Calculated properties

Q: What does RPBE//rev-vdW-DF2 give for the reaction Ir(CH2CHCH2)3* → Ir(CH2CHCH2)2(CH2CCH2)* + H* on Ir(111) precovered with 5.6 NH per nm² (1.61 nm² cell) (remark: the layer has a lower arrangement that the search missed; the search may have missed a lower arrangement of the layer; it binds differently on the clean surface)?
A: The TS energy shift, covered minus clean surface, gas-referenced is 1.22 eV.